We ran BKS (force field) on beta-quartz silicon(IV) oxide (uniaxially strained by +1.5% along [11̄00], zero transverse strain) and found that its ΔE vs. the undeformed cell is 2.299 meV/atom and its uniaxial stress (tension positive) is 3.554 GPa.

When orthorhombic ordered Ta₀.₅Nb₀.₅HfGe₂ (No. 47) (+1.2% (001) biaxial strain) is calculated with PET-MAD-S 1.6 (machine-learned potential), the ΔE vs. the undeformed cell is 3.214 meV/atom and the mean in-plane stress σ∥ (positive = tensile) is 2.369 GPa.

When orthorhombic Hf₂ZrTaO₈ (No. 38) (uniaxially strained by -3% along [010]) is calculated with PBEsol, the ΔE vs. the undeformed cell is 6.920 meV/atom and the uniaxial stress (tension positive) is -6.644 GPa.

We ran PBE on orthorhombic Pb₃ZrTi₂O₉ (No. 25) (-0.8% (001) biaxial strain) and found that its ΔE vs. the undeformed cell is 0.545 meV/atom and its mean in-plane stress σ∥ (positive = tensile) is -0.842 GPa.

We ran vdW-DF on orthorhombic BaPbZr₂O₆ (No. 25) (uniaxially strained by +3% along [001]) and found that its ΔE vs. the undeformed cell is 4.373 meV/atom and its uniaxial stress (tension positive) is 2.554 GPa.

We ran PBE on monoclinic HfWO₅ (No. 7) (under +3% shear between [010] and [100]) and found that its ΔE vs. the undeformed cell is 1.853 meV/atom and its τ_shear is 1.389 GPa.

When Mg3SeTe2 (Imm2) (-1.5% uniaxial strain along [100]) is calculated with PET-MAD-S 1.6 (machine-learned potential), the ΔE vs. the undeformed cell is 0.987 meV/atom and the uniaxial stress (tension positive) is -0.667 GPa.

When monoclinic TaWSe₄ (No. 12) (+3% equibiaxial strain in (100), other strain components zero) is calculated with PBE+D3(BJ), the ΔE vs. the undeformed cell is 23.04 meV/atom and the mean in-plane stress σ∥ (positive = tensile) is 5.768 GPa.

When RuCo (R-3m) (+1.12% shear strain between [11-20] and [0001]) is calculated with MACE-MPA-0 (machine-learned potential) (remark: not the ground state), the ΔE vs. the undeformed cell is 0.665 meV/atom and the τ_shear is 1.507 GPa.

We ran vdW-DF-cx on rock-salt sodium fluoride (No. 225) (uniaxially strained by +1% along [110]) and found that its ΔE vs. the undeformed cell is 0.252 meV/atom and its uniaxial stress (tension positive) is 0.631 GPa.

When Sc3AlN4 (C2/m) (+4.5% shear strain between [100] and [010]) is calculated with MACE-MPA-0 (machine-learned potential), the ΔE vs. the undeformed cell is 8.492 meV/atom and the τ_shear is 5.628 GPa.

We ran CHGNet 0.3.0+D3(BJ) (machine-learned potential) on monoclinic Ag₃Cu₅O₄ (No. 8) (+1.5% (001) biaxial strain) and found that its ΔE vs. the undeformed cell is 0.664 meV/atom and its mean in-plane stress σ∥ (positive = tensile) is 0.438 GPa.

We ran PBE on a freestanding sheet of plumbous oxide (PbO) (uniaxial strain of +3% in the sheet plane, transverse to the shortest primitive vector, no Poisson relaxation) and found that its ΔE vs. the undeformed cell is 2.309 meV/atom and its 2D uniaxial stress σ (positive in tension) is 0.734 N/m.

We ran rev-vdW-DF2 on monoclinic H₃TeCCl₃ (No. 14) (uniaxially strained by +1% along [010]) and found that its ΔE vs. the undeformed cell is 0.008 meV/atom and its uniaxial stress (tension positive) is 0.087 GPa.

We ran r²SCAN on trigonal Al₃P₂As (No. 156) (-1.6% (0001) biaxial strain) and found that its ΔE vs. the undeformed cell is 6.745 meV/atom and its mean in-plane stress σ∥ (positive = tensile) is -3.219 GPa.

We ran MEAM (force field) on MnFe2Co8Ni (Cmm2) (-2.4% biaxial strain in the (001) plane) and found that its ΔE vs. the undeformed cell is 10.12 meV/atom and its mean in-plane stress σ∥ (positive = tensile) is -6.225 GPa.

We ran Stillinger-Weber (force field) on a freestanding sheet of ordered W₀.₅Mo₀.₅Se₂ (strained +2% along both in-plane axes) and found that its ΔE vs. the undeformed cell is 11.18 meV/atom and its mean normal membrane stress (tension positive) is 2.700 N/m.

We ran GFN1-xTB (tight binding) on monoclinic ordered Al₀.₂₅Ga₀.₇₅N (No. 8) (under +4.5% shear between [001] and [010]) and found that its ΔE vs. the undeformed cell is 4.387 meV/atom and its τ_shear is 2.435 GPa.

We ran PET-OMat-S (machine-learned potential) on rhombohedral LiNbS₃ (No. 148) (uniaxially strained by +1.5% along [11̄00], zero transverse strain) and found that its ΔE vs. the undeformed cell is 1.110 meV/atom and its uniaxial stress (tension positive) is 1.154 GPa.

We ran MACE-MPA-0 (machine-learned potential) on rhombohedral ordered InGa₀.₅Al₀.₅O₃ (No. 146) (uniaxially strained by -2.25% along [11̄00]) and found that its ΔE vs. the undeformed cell is 4.280 meV/atom and its uniaxial stress (tension positive) is -5.570 GPa.

We ran PBE on vaterite calcium carbonate (Ama2 model) (+1% (001) biaxial strain) and found that its ΔE vs. the undeformed cell is 0.570 meV/atom and its mean in-plane stress σ∥ (positive = tensile) is 0.894 GPa.

When MgZn4O5 (R3m) (+4.5% biaxial strain in the (0001) plane, other dimensions held) is calculated with rigid-ion Morse (force field), the ΔE vs. the undeformed cell is 43.91 meV/atom and the mean in-plane stress σ∥ (positive = tensile) is 11.94 GPa.

We ran MACE-MPA-0 (machine-learned potential) on Zr2Nb2MoC5 (R-3m) (+1.5% biaxial strain in the (11-20) plane) and found that its ΔE vs. the undeformed cell is 8.778 meV/atom and its mean in-plane stress σ∥ (positive = tensile) is 7.730 GPa.

When orthorhombic GdFePt (No. 74) (+2.4% (001) biaxial strain) is calculated with PET-OMat-S (machine-learned potential), the ΔE vs. the undeformed cell is 10.68 meV/atom and the mean in-plane stress σ∥ (positive = tensile) is 3.767 GPa.

When NbMo3N4 (P-6m2) (-0.5% biaxial strain in the (0001) plane) is calculated with PBE, the ΔE vs. the undeformed cell is 1.149 meV/atom and the mean in-plane stress σ∥ (positive = tensile) is -3.305 GPa.

We ran PET-OMat-S (machine-learned potential) on orthorhombic ordered Hf₀.₅Zr₀.₅O₂ (No. 65) (uniaxially strained by -0.8% along [001]) and found that its ΔE vs. the undeformed cell is 0.885 meV/atom and its uniaxial stress (tension positive) is -2.824 GPa.

When rhombohedral ordered Mg₀.₅Hg₀.₅Se (No. 160) (+0.8% (0001) biaxial strain) is calculated with MACE-MPA-0 (machine-learned potential), the ΔE vs. the undeformed cell is 0.921 meV/atom and the mean in-plane stress σ∥ (positive = tensile) is 0.628 GPa.

When Cu2InGaO4 (P-3m1) (-2.4% biaxial strain in the (0001) plane) is calculated with MACE-MPA-0 (machine-learned potential), the ΔE vs. the undeformed cell is 10.02 meV/atom and the mean in-plane stress σ∥ (positive = tensile) is -5.200 GPa.

When monoclinic TaWMo₂ (No. 10) (+2% (001) biaxial strain) is calculated with EAM (force field), the ΔE vs. the undeformed cell is 17.36 meV/atom and the mean in-plane stress σ∥ (positive = tensile) is 8.374 GPa.

We ran WC on orthorhombic In₄SbBi₃ (No. 51) (under +4.5% shear between [100] and [001]) (remark: doubtful) and found that its ΔE vs. the undeformed cell is 2.357 meV/atom.

We ran PBEsol on a freestanding sheet of ordered W₀.₅Mo₀.₅S₂ (uniaxial strain of +6% in the sheet plane, transverse to the shortest primitive vector, no Poisson relaxation) and found that its ΔE vs. the undeformed cell is 40.84 meV/atom and its 2D uniaxial stress σ (positive in tension) is 7.280 N/m.

When Al2PSb (R3m) (-2% biaxial strain in the (0001) plane) is calculated with PBE, the ΔE vs. the undeformed cell is 9.062 meV/atom and the mean in-plane stress σ∥ (positive = tensile) is -2.878 GPa.